{"formula": "P3 V5", "sg": "P6₃/mcm, No. 193", "case": "substitutional antimony impurity at the phosphorus site, sublattice concentration 1/12", "xc": "DFT-r2SCAN", "density of states N(E) averaged over approximately E_F ± 0.4 eV [states/eV per atom]": 0.843}